Computed values

crystal & case & functional & remark & result \\
\hline
amorphous In-Ga-Zn-O (In:Ga:Zn = 1:3:6) & Zn atom (bonded to 4 O and 1 H; to 4 O without the defect; 1.86 Å from the defect) at an O vacancy with one H 3.6 Å away (charge -1; as H on metal; the missing O was bonded to 4 Zn; the metals nearest to the vacant site are Zn at 1.6 Å, In at 1.6 Å, Zn at 1.9 Å, Zn at 3.3 Å and Zn at 3.5 Å) & r²SCAN & such values missed their lab check; a learned potential made the glass; metals trap two of the electrons, and in HSE06 such forms are almost never as stable as charge +1 & ⁶⁷Zn quadrupole coupling C_Q (eQV_zz/h) -17.1 MHz; asymmetry η$_Q$ of the quadrupole coupling tensor 0.46 \\
amorphous Ga-Zn oxide (Ga:Zn = 1:5) & Zn atom (bonded to 4 O; 3.02 Å from the defect) at an O vacancy holding two H (charge +2; as one H on metal and a hydroxyl; the missing O was bonded to 4 Zn; nearest metals Zn at 1.9 Å, Zn at 2.0 Å, Zn at 2.4 Å, Zn at 2.7 Å and Zn at 3.5 Å) & HSE06 on r²SCAN geometries & such values missed their lab check; a learned potential made the glass & ⁶⁷Zn quadrupole coupling C_Q (eQV_zz/h) 17.7 MHz \\
amorphous GaZnO_x (Ga/Zn = 1/2) & Zn atom (bonded to 4 O; 2.44 Å from the defect) at an O vacancy holding one H (charge -1; as H on metal; the missing O was bonded to 1 Ga and 2 Zn; nearest metals Zn at 1.5 Å, Ga at 1.6 Å, Zn at 1.9 Å, Ga at 3.2 Å and Zn at 3.2 Å) & HSE06 on r²SCAN geometries & such values missed their lab check; a learned potential made the glass; metals trap two of the electrons, and in HSE06 such forms are almost never as stable as charge +1 & ⁶⁷Zn quadrupole coupling C_Q (eQV_zz/h) 20.5 MHz \\
amorphous InZnO_x (In/Zn = 1/5) & Zn atom (bonded to 4 O; 3.40 Å from the defect) at an O vacancy (charge +2; the missing O was bonded to 2 In and 2 Zn; nearest metals In at 2.4 Å, In at 2.5 Å, Zn at 2.6 Å, Zn at 2.6 Å and Zn at 3.4 Å) & r²SCAN & such values missed their lab check; a learned potential made the glass & ⁶⁷Zn quadrupole coupling C_Q (eQV_zz/h) 18.8 MHz; asymmetry η$_Q$ of the quadrupole coupling tensor 0.63 \\
amorphous GaZnO_x (Ga/Zn = 1/1) & Zn atom (bonded to 4 O; 3.07 Å from the defect) at an O vacancy holding one H (charge +1; as H on metal; the missing O was bonded to 1 Ga and 3 Zn; nearest metals Ga at 1.9 Å, Zn at 2.1 Å, Zn at 2.7 Å, Ga at 2.8 Å and Zn at 3.1 Å) & r²SCAN & such values missed their lab check; a learned potential made the glass & ⁶⁷Zn quadrupole coupling C_Q (eQV_zz/h) 23.0 MHz; asymmetry η$_Q$ of the quadrupole coupling tensor 0.84 \\
amorphous InZnO_x (In/Zn = 1/2) & Zn atom (bonded to 4 O at 1.87 to 2.23 Å), defect-free, melt-quenched sample 7 & HSE06 on r²SCAN geometries & such values missed their lab check; a learned potential made the glass; the sign means little, as η is near 1 & ⁶⁷Zn quadrupole coupling C_Q (eQV_zz/h) -33.3 MHz \\
amorphous InZnO_x (In/Zn = 1/3) & Zn atom (bonded to 4 O; 3.79 Å from the defect) at an O vacancy (charge +2; the missing O was bonded to 4 Zn; nearest metals Zn at 2.2 Å, Zn at 2.4 Å, Zn at 2.5 Å, Zn at 2.8 Å and Zn at 3.5 Å) & HSE06 on r²SCAN geometries & such values missed their lab check; a learned potential made the glass & ⁶⁷Zn quadrupole coupling C_Q (eQV_zz/h) 24.7 MHz \\